Calculated properties

| crystal | symmetry | case | theory | remark | result |
|---|---|---|---|---|---|
| Cu3AsSe4 | I-42m | Bi substituting for Se, 1 in 16 | DFT-PBEsol | - | mean density of states in a window of roughly ±0.4 eV centred on E_F 0.400 states/eV per atom |
| Ba₂MnO₄ | I4/mmm | Pb_Ba defect, 1 in 10 | DFT-r2SCAN | not the ground state | mean density of states in a window of roughly ±0.4 eV centred on E_F 0.206 states/eV per atom; spin polarization near the Fermi level 44.36 %; total spin magnetic moment of the cell 15 Bohr magnetons; largest local magnetic moment (spin contribution) 2.627 Bohr magnetons |
| V₂Ni₉Ga | P4/mmm | - | DFT-r2SCAN | - | mean density of states in a window of roughly ±0.4 eV centred on E_F 0.822 states/eV per atom; spin polarization near the Fermi level 33.42 % |
| Au3Cu | Pm-3m | As substituting for Au, 1 in 24 | HSEsol | doubtful | mean density of states in a window of roughly ±0.4 eV centred on E_F 0.263 states/eV per atom |
| Co₃Cu₂Al₂ | R3m | - | DFT-r2SCAN | - | mean density of states in a window of roughly ±0.4 eV centred on E_F 0.606 states/eV per atom; spin polarization near the Fermi level -48.42 %; largest local magnetic moment (spin contribution) 1.962 Bohr magnetons |
| YWO₄ | C2/c | V_O× defect (3-fold site), 24-atom cell | HISS | doubtful: the average over energy may be far from the value at the Fermi level itself, and can even change the other way | mean density of states in a window of roughly ±0.4 eV centred on E_F 0.076 states/eV per atom |
| MgYAu₂ | P4/mmm | - | TM | - | mean density of states in a window of roughly ±0.4 eV centred on E_F 0.532 states/eV per atom |
| Ti₈C₃N₅ | P1̄ | V_N× defect (site 1 of 3), 32-atom cell | DFT-PBEsol | - | mean density of states in a window of roughly ±0.4 eV centred on E_F 0.335 states/eV per atom |
| TaW₄N₅ | Cm | - | DFT-PBEsol | - | mean density of states in a window of roughly ±0.4 eV centred on E_F 0.447 states/eV per atom |
| hexagonal Ni₃N | - | V_N× defect, 24-atom cell | DFT (LDA) | - | mean density of states in a window of roughly ±0.4 eV centred on E_F 1.013 states/eV per atom |
| Ta₂CuS₄ | P3m1 | C_S defect (site 4 of 4), 1 in 16 | rev-vdW-DF2 | - | mean density of states in a window of roughly ±0.4 eV centred on E_F 0.438 states/eV per atom |
| ordered CuGa₀.₅Al₁.₅ | P4̄m2 | Au_Cu defect, 1 in 8 | r2SCAN+rVV10+SOC | - | mean density of states in a window of roughly ±0.4 eV centred on E_F 0.266 states/eV per atom |
| Ti₂VMoC₄ | R3m | Al_Ti defect (site 1 of 2), 1 in 8 | DFT-PBEsol | doubtful: the cells may differ in a second way, such as a distortion that only some of them made, so their differences needn't come from the stated change | mean density of states in a window of roughly ±0.4 eV centred on E_F 0.354 states/eV per atom |
| Y₃Ag₃Ga₈ | C2/m | Sc_Y defect (17-fold site), 1 in 6 | DFT-r2SCAN | - | mean density of states in a window of roughly ±0.4 eV centred on E_F 0.281 states/eV per atom |
| La2BiO2 | I4/mmm | S substituting for O, 1 in 10 | DFT-PBEsol | - | mean density of states in a window of roughly ±0.4 eV centred on E_F 0.187 states/eV per atom |
| Li₃SrNb₄O₁₂ | Im3̄ | - | r2SCAN+rVV10 | - | mean density of states in a window of roughly ±0.4 eV centred on E_F 0.147 states/eV per atom |
| VPd₅As | P4/mmm | - | DFT-PBEsol | - | mean density of states in a window of roughly ±0.4 eV centred on E_F 0.777 states/eV per atom; spin polarization near the Fermi level 62.27 %; largest local magnetic moment (spin contribution) 1.632 Bohr magnetons |
| Fe₄Pt₅ | I4/mmm | V_Pt× defect (next to 6 Fe and 6 Pt), 27-atom cell | DFT-PBEsol | - | mean density of states in a window of roughly ±0.4 eV centred on E_F 0.990 states/eV per atom; spin polarization near the Fermi level -43.72 %; total spin magnetic moment of the cell 39.41 Bohr magnetons; largest local magnetic moment (spin contribution) 3.012 Bohr magnetons |
| Sr3ScTi2O9 | P-3m1 | neutral Ti vacancy, 30-atom cell | HSEsol | - | mean density of states in a window of roughly ±0.4 eV centred on E_F 0.568 states/eV per atom |
| SrAuBi | F4̄3m | V_Sr× defect, 24-atom cell | DFT-HSE06 | - | mean density of states in a window of roughly ±0.4 eV centred on E_F 0.307 states/eV per atom |
| LaYPd₆ | P4/mmm | Ca_Y defect, 1 in 4 | SOGGA | - | mean density of states in a window of roughly ±0.4 eV centred on E_F 0.596 states/eV per atom |
| Mg₂Si | Pnma | Al_Si defect, 1 in 16 | DFT (LDA) | - | mean density of states in a window of roughly ±0.4 eV centred on E_F 0.267 states/eV per atom |
| TiTaRu₄Al₂ | P4/mmm | V_Ti× defect, 32-atom cell | SOGGA | - | mean density of states in a window of roughly ±0.4 eV centred on E_F 0.676 states/eV per atom |
| Ti₃RhZn₂ | P4mm | Hg_Zn defect (next to 1 Rh, 9 Ti and 4 Zn), 1 in 8 | HISS | - | mean density of states in a window of roughly ±0.4 eV centred on E_F 0.421 states/eV per atom |